KHgIBr2 (space group P21/m) / r2SCAN+rVV10 shifted to the HSE06 gap / refractive index at long wavelengths: 1.99 / electronic permittivity: 3.95 / refractive index at 589 nm: 2.09 / birefringence at long wavelengths: 0.237 / birefringence at 589 nm: 0.305 / Abbe number: 12
Rb$_{3}$Fe(PO$_{4}$)$_{2}$ (space group #12) / r2SCAN+U shifted to the HSE06 gap / refractive index at long wavelengths: 1.72 / electronic permittivity: 2.95 / refractive index at 589 nm: 1.76 / birefringence at long wavelengths: 0.030 / birefringence at 589 nm: 0.034 / Abbe number: 20
Ca$_{4}$H$_{5}$Si$_{3}$B$_{5}$O$_{20}$ (space group #1) / r2SCAN shifted to the HSE06 gap / refractive index at long wavelengths: 1.64 / electronic permittivity: 2.70 / refractive index at 589 nm: 1.65 / birefringence at long wavelengths: 0.024 / birefringence at 589 nm: 0.025 / Abbe number: 86 [experimental value: Ca4H5Si3B5O20 (bakerite, P21/c): refractive index 1.642 (polycrystal, at 589 nm, mean index of biaxial mineral); Ca4H5Si3B5O20 (bakerite, P21/c): size of the birefringence 0.03 (at 589 nm, natural sample)]
RaNi$_{2}$(AsO$_{4}$)$_{2}$ (space group #148) / r2SCAN+U shifted to the HSE06 gap / refractive index at long wavelengths: 1.83 / electronic permittivity: 3.34 / refractive index at 589 nm: 1.86 / birefringence at long wavelengths: 0.023 / birefringence at 589 nm: 0.026 / Abbe number: 44
K$_{2}$Zn$_{4}$Mn$_{2}$Si$_{4}$O$_{15}$ (space group #44) / r2SCAN+U shifted to the HSE06 gap / refractive index at long wavelengths: 1.65 / electronic permittivity: 2.72 / refractive index at 589 nm: 1.67 / birefringence at long wavelengths: 0.010 / birefringence at 589 nm: 0.009 / Abbe number: 47
Cu$_{2}$ZnSiSe$_{4}$ (copper zinc silicon selenide) (space group #121) / r2SCAN shifted to the HSE06 gap / refractive index at long wavelengths: 2.74 / electronic permittivity: 7.48 / refractive index at 589 nm: 3.03 / birefringence at long wavelengths: 0.091 / birefringence at 589 nm: 0.245 / onset of direct absorption at 1 per μm: 1.62 eV
K3Ce2USe6 (space group C2/m, No. 12) / r2SCAN+rVV10 shifted to the HSE06 gap / refractive index at long wavelengths: 2.36 / electronic permittivity: 5.58 / refractive index at 589 nm: 2.17 / birefringence at long wavelengths: 0.266 / birefringence at 589 nm: 0.065 / onset of direct absorption at 1 per μm: 1.25 eV
Ag4CuCl5 (space group R3m) / r2SCAN+rVV10 shifted to the HSE06 gap / refractive index at long wavelengths: 1.98 / electronic permittivity: 3.90 / refractive index at 589 nm: 2.13 / birefringence at long wavelengths: 0.155 / birefringence at 589 nm: 0.434 / onset of direct absorption at 1 per μm: 1.87 eV
Cu$_{2}$ZnSiTe$_{2}$Se$_{2}$ (space group #42) / r2SCAN shifted to the HSE06 gap / refractive index at long wavelengths: 2.98 / electronic permittivity: 8.89 / refractive index at 589 nm: 3.25 / birefringence at long wavelengths: 0.137 / birefringence at 589 nm: 0.592 / onset of direct absorption at 1 per μm: 1.27 eV
InI$_{2}$Br (space group #2) / r2SCAN+rVV10 shifted to the HSE06 gap / refractive index at long wavelengths: 2.21 / electronic permittivity: 4.89 / refractive index at 589 nm: 2.35 / birefringence at long wavelengths: 0.065 / birefringence at 589 nm: 0.075 / onset of direct absorption at 1 per μm: 2.99 eV
EuAl$_{4}$S$_{7}$ (space group #31) / r2SCAN shifted to the HSE06 gap / refractive index at long wavelengths: 2.01 / electronic permittivity: 4.05 / refractive index at 589 nm: 2.06 / birefringence at long wavelengths: 0.028 / birefringence at 589 nm: 0.032 / Abbe number: 31
C$_{13}$H$_{9}$ClN$_{2}$O$_{2}$S (space group #2) / r2SCAN+rVV10 shifted to the HSE06 gap / refractive index at long wavelengths: 1.88 / electronic permittivity: 3.52 / refractive index at 589 nm: 1.96 / birefringence at long wavelengths: 0.537 / birefringence at 589 nm: 0.659 / Abbe number: 13